{"formula": "ScPtGe", "sg": "Pnma", "case": "(001) surface, 3.7 Å film", "xc": "r2SCAN", "mean NN distance [angstrom]": 2.617, "slab thickness between the outermost nuclei [angstrom]": 2.306, "closest atom–atom distance [angstrom]": 2.533}
{"formula": "Ag2RhAu", "sg": "Cmmm", "xc": "PBEsol+DMFT", "long-time d-shell moment in the paramagnet (maximum over sites) [Bohr magnetons]": 0.355, "highest instantaneous on-site magnetic moment of the d electrons [Bohr magnetons]": 1.250, "quasiparticle mass enhancement factor m*/mb": 1.417}
{"formula": "Ag1 La2 Mg4 Pt1", "sg": "Amm2", "case": "(110) surface, 3.9 Å film", "xc": "r2SCAN", "mean NN distance [angstrom]": 2.820, "slab thickness between the outermost nuclei [angstrom]": 2.901, "closest atom–atom distance [angstrom]": 2.741}
{"formula": "Mg3 Ni4 Ti1", "sg": "P4/mmm", "xc": "PET-OMat-S (machine-learned potential)", "remark": "without LO-TO splitting", "highest optical phonon frequency at Γ [cm^-1]": 296}
{"formula": "Ti2RuPt5", "sg": "Pbam", "xc": "HSEsol", "density of states within about 0.4 eV of the Fermi energy [states/eV per atom]": 0.407}
{"formula": "S2 Se2 Sn1 Zn2", "sg": "P2", "xc": "PBEsol", "V/N [Å³/atom]": 23.2}
{"formula": "ordered MoS0.5Se1.25Te0.25", "sg": "P3m1", "case": "neutral Mo_Se (site 3 of 5), 36-atom cell", "xc": "rev-vdW-DF2", "remark": "doubtful: the moment doesn't fit the electron count, so bands are partly filled on this k-mesh", "calculated HOMO-LUMO energy gap ΔEHL [eV]": 0.000}
{"formula": "Ga1 Pt1 Zr4", "sg": "P4/mcc", "case": "(101) surface, 6.3 Å film", "xc": "AM05", "calculated electronic band gap [eV]": 0.00}
{"formula": "φ-AgIn2", "sg": "I4/mcm", "xc": "BEEF-vdW", "density of states within about 0.4 eV of the Fermi energy [states/eV per atom]": 0.442}
{"formula": "Cd1 S1 Se2 Zn2", "sg": "I-4m2", "case": "(100) surface, 8.0 Å film", "xc": "HISS", "ionization energy [eV]": 6.55}
{"formula": "Cl3 F1 Rb2 V1", "sg": "Immm", "case": "(100) surface, 8.4 Å film", "xc": "PBEsol", "remark": "not the ground state", "maximum atom-resolved spin moment [Bohr magnetons]": 2.239}
{"formula": "In1 Pd2", "sg": "Pnma", "case": "Au_Pd (site 1 of 2), 1 in 16", "xc": "SevenNet-0 (machine-learned potential)", "substitutional energy [eV]": 0.36}
{"formula": "Co1 Fe2 Ga4 Hf2 Ir4 Ni3", "sg": "Fmm2", "xc": "PBEsol", "density of states within about 0.4 eV of the Fermi energy [states/eV per atom]": 0.614, "spin polarization near the Fermi level [%]": -42.74, "maximum atom-resolved spin moment [Bohr magnetons]": 2.511, "HfFeIr2Co2Ga2–HfFeIr2Ni2Ga2 mixing energy (P-4m2 endmembers as reference) [meV atom⁻¹]": -1.951}
{"formula": "Sr3PtAlIn2Sn2", "sg": "Amm2", "xc": "HSE06", "remark": "doubtful: it includes the strain energy of another functional's geometry", "formation enthalpy [eV atom⁻¹]": -0.65}
{"formula": "Al1 In2", "sg": "C2/c", "case": "(001) surface, 8.9 Å film", "xc": "r2SCAN", "surface formation energy [J/m2]": 0.48}
{"formula": "Co1 Ga1 La3 S7", "sg": "P6_3", "case": "neutral Vac_S (site 3 of 3), 24-atom cell", "xc": "r²SCAN+rVV10", "calculated largest energy gap near the Fermi level [eV]": 0.554, "calculated HOMO-LUMO energy gap ΔEHL [eV]": 0.554}